DFT results

1. Ag1 Na3 Se2 (Ibam): DD-r2SCANH with spin-orbit coupling Eg^dir − Eg (DD-r2SCANH) 0.28 eV
2. Cd4 Se3 Te1 (Pmm2): DD-r2SCANH with spin-orbit coupling Eg^dir − Eg (DD-r2SCANH) 0.00 eV
3. Ag1 In1 Te4 Zn2 (I-42m): DD-r2SCANH with spin-orbit coupling Eg^dir − Eg (DD-r2SCANH) 0.00 eV
4. Na1 Nb1 S2 (P6_3/mmc): DD-r2SCANH with spin-orbit coupling Eg^dir − Eg (DD-r2SCANH) 0.63 eV
5. Cd1 Mg2 S4 Zn1 (I-42m): DD-r2SCANH with spin-orbit coupling Eg^dir − Eg (DD-r2SCANH) 0.00 eV
6. K2TiO3 (Pnma): DD-r2SCANH Eg^dir − Eg (DD-r2SCANH) 0.04 eV
7. As1 Cd2 P3 Si2 (C2): DD-r2SCANH with spin-orbit coupling Eg^dir − Eg (DD-r2SCANH) 0.00 eV
8. Ga1 O1 (Pbca): DD-r2SCANH with spin-orbit coupling Eg^dir − Eg (DD-r2SCANH) 0.00 eV
9. Ga1 Ho3 S6 (Cmc2_1): DD-r2SCANH (remark: 4f levels left out) Eg^dir − Eg (DD-r2SCANH) 0.02 eV
10. weberite Sr2Sb2O7: DD-r2SCANH with spin-orbit coupling Eg^dir − Eg (DD-r2SCANH) 0.33 eV
11. CdAlSbTe (R3m): DD-r2SCANH with spin-orbit coupling Eg^dir − Eg (DD-r2SCANH) 0.00 eV
12. Be1 O3 Zn2 (Cmc2_1): DD-r2SCANH with spin-orbit coupling Eg^dir − Eg (DD-r2SCANH) 0.00 eV
13. Ca1 O6 Pt3 (Cmmm): DD-r2SCANH with spin-orbit coupling Eg^dir − Eg (DD-r2SCANH) 0.00 eV
14. NaDySe2 (R-3m): DD-r2SCANH (remark: 4f levels left out) Eg^dir − Eg (DD-r2SCANH) 1.04 eV
15. Ag1 In1 O8 W2 (P2/c): DD-r2SCANH with spin-orbit coupling Eg^dir − Eg (DD-r2SCANH) 0.07 eV
16. ilmenite-type MgSnO3: DD-r2SCANH with spin-orbit coupling Eg^dir − Eg (DD-r2SCANH) 0.20 eV